First-principles data

[HSE06@PBE] Y2Se2HI [Pmm2, orthorhombic], biaxial ε_∥ = +3%, (010) plane: calculated band gap = 1.12 eV